According to PET-MAD-S 1.6 (machine-learned potential), Sn2Si3C4Ge (space group P3m1) (remark: without LO-TO splitting) has a maximum zone-center phonon frequency (no LO-TO splitting) of 863 cm-1. At the DFT-HSE06 level, Au3VSe4 (space group P-43m) (biaxially strained by +1.5% in the (110) plane, cell otherwise fixed) (remark: without LO-TO splitting) shows a maximum zone-center phonon frequency (no LO-TO splitting) of 298 cm-1. According to DFT-HSE06, BaMgSb (space group I4/mmm) (remark: without LO-TO splitting) has a maximum zone-center phonon frequency (no LO-TO splitting) of 215 cm-1. At the DFT-r2SCAN level, GaAl3As2Sb2 (space group P3m1) (applied [0001]–[11-20] shear of +2.25%) (remark: without LO-TO splitting) shows a maximum zone-center phonon frequency (no LO-TO splitting) of 364 cm-1. According to MACE-MPA-0 (machine-learned potential), LaAuO2 (space group R-3m) (+0.5% biaxial strain in the (0001) plane) (remark: without LO-TO splitting) has a maximum zone-center phonon frequency (no LO-TO splitting) of 588 cm-1. According to DFT-PBEsol, PtCu3Ag2 (space group P-3m1) (remark: without LO-TO splitting) has a maximum zone-center phonon frequency (no LO-TO splitting) of 231 cm-1. According to r2SCAN+D3(BJ)-ATM, lithium niobite (LiNbO2) ([11-20] axis strained uniaxially by -3%) (remark: without LO-TO splitting) has a maximum zone-center phonon frequency (no LO-TO splitting) of 736 cm-1. At the PET-OMat-S (machine-learned potential) level, IrRh2Al3 (space group Cmmm) (remark: without LO-TO splitting) shows a maximum zone-center phonon frequency (no LO-TO splitting) of 342 cm-1. According to rVV10, Bi4S3OCl4 (space group P3m1) (remark: without LO-TO splitting) has a maximum zone-center phonon frequency (no LO-TO splitting) of 327 cm-1. At the DFT-PBEsol level, Ga2Se2Te (space group I4_1md) (remark: without LO-TO splitting) shows a maximum zone-center phonon frequency (no LO-TO splitting) of 290 cm-1. According to PET-OMat-S (machine-learned potential), SiWCN (space group P3m1) (remark: without LO-TO splitting) has a maximum zone-center phonon frequency (no LO-TO splitting) of 897 cm-1. According to DFT-HSE06, InCuSb (space group F-43m) (remark: without LO-TO splitting) has a maximum zone-center phonon frequency (no LO-TO splitting) of 120 cm-1. At the DFT-r2SCAN level, ScTaO4 (space group C2/c) (-2.4% (001) biaxial strain) (remark: without LO-TO splitting) shows a maximum zone-center phonon frequency (no LO-TO splitting) of 847 cm-1. At the optPBE-vdW level, ScAg2Si2 (space group I4/mmm) (remark: without LO-TO splitting) shows a maximum zone-center phonon frequency (no LO-TO splitting) of 510 cm-1. At the DFT-PBEsol level, Y6NbSe12 (space group R-3) (remark: without LO-TO splitting) shows a maximum zone-center phonon frequency (no LO-TO splitting) of 236 cm-1. According to rVV10, TiPtS4 (space group P-3m1) (remark: without LO-TO splitting) has a maximum zone-center phonon frequency (no LO-TO splitting) of 337 cm-1. At the DFT-PBEsol level, Ta3NbV2N6 (space group P-6) (remark: without LO-TO splitting) shows a maximum zone-center phonon frequency (no LO-TO splitting) of 696 cm-1. According to DFT-PBEsol, TiNbRu (space group I4mm) (remark: without LO-TO splitting) has a maximum zone-center phonon frequency (no LO-TO splitting) of 308 cm-1. At the DFT-PBEsol level, AlPS3Se (space group P1) (+0.8% (001) biaxial strain) (remark: without LO-TO splitting) shows a maximum zone-center phonon frequency (no LO-TO splitting) of 533 cm-1. According to DFT-r2SCAN, NiAuPb2 (space group P-3m1) (biaxially strained by -3.6% in the (10-10) plane, cell otherwise fixed) (remark: without LO-TO splitting) has a maximum zone-center phonon frequency (no LO-TO splitting) of 245 cm-1. At the MACE-MPA-0 (machine-learned potential) level, SrYGa (space group P4/nmm) (remark: without LO-TO splitting) shows a maximum zone-center phonon frequency (no LO-TO splitting) of 139 cm-1. According to MACE-MPA-0 (machine-learned potential), Ru3Rh2Ag (space group P3m1) (remark: without LO-TO splitting) has a maximum zone-center phonon frequency (no LO-TO splitting) of 198 cm-1. At the DFT-r2SCAN level, Fr2CdH4 (space group I4/mmm) (+1.8% shear strain between [001] and [110]) (remark: without LO-TO splitting) shows a maximum zone-center phonon frequency (no LO-TO splitting) of 1095 cm-1. According to PET-OMAD-S (machine-learned potential), Cd3AsBr2Cl (space group Pm) (remark: without LO-TO splitting) has a maximum zone-center phonon frequency (no LO-TO splitting) of 248 cm-1.